SbAs7S12 (space group Pm, monoclinic) by PET-MAD-S 1.6+D3(BJ) (machine-learned potential) => volume 22.6 Å³/atom